Computed values

DFT (r2SCAN) gives Gd2Ge2O7 (P1) an average Gd Bader charge of 2.25 e, an average Ge Bader charge of 2.44 e and an average O Bader charge of -1.34 e. DFT (r2SCAN) predicts that FeNb2Se4 (C2/m) has a 3d-projected local density of states at the Fermi level per eV per iron atom of 0.36, a 4d-projected local density of states at the Fermi level per eV per niobium atom of 0.60 and a 4p-projected local density of states at the Fermi level per eV per selenium atom of 0.12. DFT (r2SCAN) gives ScCu12 (I4/mmm) an average volume per atom of 12.5 Å³ per atom. DFT (r2SCAN) gives Ce2P6Sc3Y (C2/m, #12) a distance between the nearest scandium and phosphorus atoms of 2.71 Å, a distance between the nearest yttrium and phosphorus atoms of 2.84 Å and a distance between the nearest cerium and phosphorus atoms of 2.87 Å. r2SCAN+rVV10 shifted to the HSE06 gap predicts that Br2PdS2Se4 (P-1, #2) has a theoretical offset of the absorption onset above the band gap of 0.22 eV, an optical absorption edge at 10 μm⁻¹ (direct transitions only) of 2.71 eV, an α_direct at λ = 589 nm of 1.4 per μm and an ideal solar cell efficiency for a 0.5 μm thick absorber with direct absorption only of 21.7 %. DFT (r2SCAN) gives Cu2Ge3Hf3 (Cmcm, #63) a DOS at the Fermi level (SOC included) of 0.44 per eV per atom. r2SCAN+rVV10 predicts that C17H13F4NOS (P-1, #2) has a theoretical energy band gap of 3.04 eV. r2SCAN+U+rVV10 predicts that Cl6NaTl3V (R-3m, #166) has an average volume per atom of 29.0 Å³ per atom. r2SCAN+rVV10 gives RbTlZrS3 (P21/m) a hole density-of-states effective mass of 0.98 m_0, a NV (300 K) of 2.4e+19 cm⁻³ and a ΔE(VB1–VB2) of 0.45 eV. r2SCAN+U predicts that Ba3CoO9Pu2 (P-3m1, #164) has a theoretical energy band gap of 1.06 eV. r2SCAN+rVV10 predicts that Rb2S2SeSn2 (C2/m, #12) has a 4p orbital population per Rb atom (occupied states) of 6.0, a mean energy of the filled rubidium 4p states measured from the valence band edge of -11.67 eV, a 5s orbital population per Sn atom (occupied states) of 1.7, a mean energy of the filled tin 5s states measured from the valence band edge of -6.54 eV, a 5p orbital population per Sn atom (occupied states) of 2.0 and a 4p orbital population per Se atom (occupied states) of 4.9. DFT (r2SCAN) gives C12H16OSi (P2_1, #4) a r2SCAN band gap before spin-orbit correction of 2.97 eV. r2SCAN+rVV10 predicts that As3Cd4K (R-3m, #166) has a volume-normalized absorption cross section of a small nanosphere in water (400–700 nm) of 7.7 μm²/μm³ and a volume-normalized absorption cross section of a small nanosphere in water (700–1350 nm) of 2.2 μm²/μm³. DFT (r2SCAN) predicts that Li2MgNpSe4 (P2/m, #10) has a magnitude of ms(Np) with SOC of 2.88 Bohr magnetons. DFT (r2SCAN) gives FeMoP2 (P6_3/mmc, #194) a CIELAB lightness of 72, an a* (CIELAB colour) of 3, a color parameter b* of -3 and a CIELAB chroma C* of 4. DFT (r2SCAN) gives Ni8PtRh6 (P-1, #2) an electronic density of states at the Fermi level N(EF) of 1.01 per eV per atom. DFT (r2SCAN) gives Ac4Rh3 (C2/m, #12) a volume-normalized absorption cross section of a small nanosphere in water (400–700 nm) of 13 μm²/μm³ and a volume-normalized absorption cross section of a small nanosphere in water (700–1350 nm) of 5.7 μm²/μm³. DFT (r2SCAN) predicts that CaO6SnW (P-31c, #163) has an incompressibility of 106 GPa. r2SCAN+rVV10 predicts that At2Ce2Ge (P-3m1, #164) has a net magnetization of 0.00 μ_B/atom. r2SCAN+rVV10 predicts that C10H8Dy2N4O14S (C2/c, #15) has an in-plane effective electron mass m*e,∥ of 5.0 m_0, a density-of-states mass of conduction electrons of 5.8 m_0, a CB effective density of states at 300 K of 3.5e+20 cm⁻³, a spacing of the two lowest CBs of 0.00 eV, a hole effective mass mp* of 3.9 m_0 and an effective mass of holes within the layers of 2.7 m_0. DFT (r2SCAN) predicts that CuNi3Y3 (Cmcm, #63) has a Cu-site Vzz of 6.19 ×10²¹ V/m², a Cu quadrupolar asymmetry parameter ηQ of 0.30, a magnitude of CQ(Cu) of 32.9 MHz and a max. NQR freq. (Cu) of 16.7 MHz. DFT (r2SCAN) predicts that Ag4SrY3 (P4/mmm, #123) has an average volume per atom of 24.9 Å³ per atom. DFT (r2SCAN) predicts that CaSc2Ag3 (P4/mmm) has a 3d-projected local density of states at the Fermi level per eV per calcium atom of 0.55, a 3d-projected local density of states at the Fermi level per eV per scandium atom of 1.05 and a 4d-projected local density of states at the Fermi level per eV per silver atom of 0.058. DFT (r2SCAN) gives La3Pd4Sn4 (Immm) a width of the hyperbolic frequency range of 0.00 eV and an absorptive part ε2 of the interband dielectric function averaged from 800 to 2500 nm of 34. r2SCAN+U predicts that Fe5O7 (Cm, #8) has a density-of-states mass of conduction electrons of 4.1 m_0, a CB effective density of states at 300 K of 2.1e+20 cm⁻³, an energy of the next same-spin conduction band above the lowest conduction band of 0.18 eV, an energy separation to the opposite-spin conduction band minimum of 0.06 eV, a hole effective mass mp* of 7.8 m_0 and a hole density-of-states effective mass of 9.3 m_0. DFT (r2SCAN) gives AlNi2Zr2 (P4/mbm, #127) a 4d-projected local density of states at the Fermi level per eV per zirconium atom of 0.71, a 3d-projected local density of states at the Fermi level per eV per nickel atom of 0.33 and a 3p-projected local density of states at the Fermi level per eV per aluminum atom of 0.43. r2SCAN+U predicts that neodymium orthoferrite (NdFeO3) has an average atomic basin volume of neodymium from Bader analysis of 15.8 Å3, an average atomic basin volume of iron from Bader analysis of 7.3 Å3 and an average atomic basin volume of oxygen from Bader analysis of 12.2 Å3. r2SCAN+rVV10 predicts that BaCa2MgSe4 (Cmcm) has an average atomic basin volume of barium from Bader analysis of 28.0 Å3, an average atomic basin volume of calcium from Bader analysis of 14.0 Å3, an average atomic basin volume of magnesium from Bader analysis of 6.2 Å3 and an average atomic basin volume of selenium from Bader analysis of 40.1 Å3. DFT (r2SCAN) predicts that Rh2SnU2 (P4/mbm, #127) has a D_calc of 12.6 g cm⁻³. DFT (r2SCAN) predicts that CuIr5Ti6 (Immm, #71) has a distance between the nearest titanium and iridium atoms of 2.65 Å and a distance between the nearest titanium and copper atoms of 2.67 Å. DFT (r2SCAN) predicts that Au4Ge (P4/nbm, #125) (remark: elastically unstable) has a C11 of 174 GPa, a C12 of 119 GPa, a C13 of 99.4 GPa, a C33 of 119 GPa, a C44 of -18.6 GPa and a C66 of 50.2 GPa. DFT (r2SCAN) gives Sc3Co2Ge7 (Cmmm) a C11 of 155 GPa, a C12 of 76.6 GPa, a C13 of 87.7 GPa, a C22 of 207 GPa, a C23 of 70.4 GPa and a C33 of 155 GPa.